Simulation summary

| crystal | case | method | remark | distance from N to its nearest bonded Ga neighbour [Å] | d_max(N–Ga) [Å] | N(surface)-Ga(adsorbate) bond distance [Å] |
|---|---|---|---|---|---|---|
| clean GaN(10-10) | surface N atom (bonded to 3 Ga, and to Ga of the adsorbate; level with the adsorbate-free surface's top heavy atom; one of 2 alike) beside reacted GaMe3 (split into CH3Ga (on Ga and N) and 2 × CH3 (on Ga)), at a coverage of 1.01/nm² | r2SCAN+rVV10 | other products may be lower | 1.94 | 2.02 | 1.95 |